| Formula | System | Method | Remark | Stretched Si-H bond length in the TS geometry (bond breaking) [Å] | TS imaginary mode frequency with a frozen slab (absolute value) [cm-1] | q_Bader(ads) at the TS [e] | Change in forward activation energy on including zero-point energy [eV] |
|---|---|---|---|---|---|---|---|
| reaction cyclo[CH(SiH)CHCHCHCH]* → cyclo[CH(Si)CHCHCHCH]* + H* on Si-terminated C49-TiSi2(021) (axes a < c < b) | - | rev-vdW-DF2 | - | 2.24 | 658 | -0.38 | -0.09 |
| SiH3CH3_ad → SiH2CH3_ad + H_ad on RhSi(011) (MnP-type, Si-terminated, axes b < a < c) | - | rev-vdW-DF2 | - | 1.60 | 52 | 0.05 | 0.00 |
| SiH2Cl2* → SiHCl2* + H* step on the Ni-terminated δ-Ni2Si(100) slab (axes b < a < c) | - | rev-vdW-DF2 | it probably has a faster way to split | 2.07 | 454 | -0.11 | -0.05 |
| splitting of surface-bound Si3H8 into adsorbed SiH3SiH2SiH2 and one hydrogen adatom on the silicon-terminated (112) face of tetragonal MoSi2 precovered with 12.1 oxygen atoms per square nanometer | in-plane cell area 1.24 nm² | rev-vdW-DF2 | the layer has a lower arrangement that the search missed; the surface itself rearranges; may include a further rebuilding of the surface; the saddle is mainly another motion than the bond's breaking | 1.55 | 58 | 0.11 | -0.02 |